{"compound": "Sc3HfSn2C2(11-20)", "space_group": "P3m1", "system": "6.7 Å film", "method": "optB88-vdW", "electron work function [eV]": 2.76}
{"compound": "ordered Ba0.5Sr0.5Te", "space_group": "R3m", "system": "As dopant on a Te site (As_{Te}) (site 2 of 2), 1 in 14", "method": "DFT (r2SCAN)", "remark": "doubtful: two programs disagree under PBEsol", "largest single-site spin moment (m_max) [μB]": 0.608}
{"compound": "Pt3Sn", "space_group": "P63/mmc", "method": "vdW-DF2", "calculated energy gap [eV]": 0.00}
{"compound": "Rb2InBr5", "space_group": "P4/mmm", "method": "DFT-PBEsol", "remark": "doubtful", "hole effective mass (harmonic mean over directions) [m₀]": 1.067}
{"compound": "Ba2AgGa4Ge3", "space_group": "C222", "system": "Tl dopant on a Ga site (Tl_{Ga}) (site 1 of 3), 1 in 12", "method": "DFT-PBEsol", "N(E) within ~0.4 eV of EF [states/eV per atom]": 0.363}
{"compound": "ordered In0.125Al0.875N", "space_group": "Pm", "method": "r2SCANh", "calculated max. energy gap near EF [eV]": 3.885, "calculated HOMO-LUMO gap [eV]": 3.885}
{"compound": "ScAu2Al", "space_group": "Fm-3m", "system": "(110) surface, 4.6 Å film", "method": "hybrid DFT (HSE06)", "electron work function [eV]": 4.04}
{"compound": "La3Co2Ni4", "space_group": "C2/m", "method": "DFT-PBEsol", "cell volume per atom [Å^3/atom]": 18.3}
{"compound": "Cr", "space_group": "Im-3m", "method": "r2SCAN+rVV10", "N(E) within ~0.4 eV of EF [states/eV per atom]": 0.700}
{"compound": "TiSn3S7Te", "space_group": "P3m1", "system": "Cl dopant on a S site (Cl_{S}) (site 2 of 7), 1 in 21", "method": "r2SCAN+D3(BJ)", "unit-cell parameter a [Å]": 3.658, "lattice constant c [Å]": 24.15, "mean distance between the dopant and its 3 nearest neighbours [Å]": 2.734, "ΔV/V (per-atom volumes) [%]": 0.631}
{"compound": "As2OS2", "space_group": "P1", "system": "neutral As vacancy (site 4 of 4), 30-atom cell", "method": "DFT (LDA)", "net spin magnetization integrated over the cell [μB]": 0.998, "largest single-site spin moment (m_max) [μB]": 0.199}
{"compound": "Tl2TiCl2Br4(001)", "space_group": "C2/m", "system": "11.7 Å film", "method": "HISS+SOC", "calculated Eg^dir [eV]": 3.263}
{"compound": "HfZr2CN2", "space_group": "I4/mmm", "system": "(110) surface, 6.9 Å film", "method": "DFT-PBEsol", "N(E) within ~0.2 eV of EF [states/eV per atom]": 0.222}
{"compound": "ZnInAsTe", "space_group": "R3m", "method": "hybrid DFT (HSE06)", "calculated Eg^dir [eV]": 0.906}
{"compound": "WMo2S5Te", "system": "neutral S vacancy (V_{S}) (site 2 of 5) in a sheet, 27-atom cell", "method": "DFT-PBEsol", "remark": "doubtful", "IP [eV]": 5.02}
{"compound": "ZrTiAs2", "space_group": "P-3m1", "system": "(11-20) surface, 3.7 Å film", "method": "DFT-PBEsol", "N(E) within ~0.2 eV of EF [states/eV per atom]": 0.632}